First-principles data

| Formula | Space group | System | Theory | Remark | Isotropic ⁴⁵Sc hyperfine coupling a [MHz] | Axial ⁴⁵Sc hyperfine coupling b (A∥ = a + 2b) [MHz] |
|---|---|---|---|---|---|---|
| baddeleyite (zirconium oxide) | - | Nb_Zr-Sc_Zr pair, charge +1, spin 1/2, about C1 symmetry, nucleus: Sc with 7 O at 2.12 to 2.31 Å, part of the defect, 2.2 Å from the atom with the most spin | DD-PBE0 on HSE06 geometries | transition-metal guests' couplings missed their lab check; a lower, rearranged state exists | -11.7 | 0.58 |
| wurtzite aluminum nitride | No. 186 | O_N-Sc_Al pair, charge 0, spin 1/2, about C1 symmetry, nucleus: Sc with 3 N at 2.02 to 2.13 Å and 1 O at 2.14 Å, part of the defect and with the most spin | DD-PBE0 on HSE06 geometries | transition-metal guests' couplings missed their lab check; the orbital term is left out, and may be large | 95.6 | 36.8 |
| hexagonal gallium(III) nitride | - | Sc_Ga-N_i pair, charge +2, spin 1/2, about Cs symmetry, nucleus: Sc with 6 N at 2.02 to 2.40 Å, part of the defect, 2.36 Å from the atom with the most spin | DD-PBE0 on HSE06 geometries | transition-metal guests' couplings missed their lab check | -14.3 | 1.34 |
| 4H-silicon carbide | No. 186 | Cl_C-Sc_Si pair, 4H polytype, charge +1, spin 1/2, on the quasi-cubic site of C and the quasi-cubic site of Si, about Cs symmetry, nucleus: Sc with 4 C at 2.06 to 2.36 Å and 1 Cl at 2.49 Å, part of the defect, 4.11 Å from the atom with the most spin | DD-PBE0 on HSE06 geometries | transition-metal guests' couplings missed their lab check | 0.34 | 0.54 |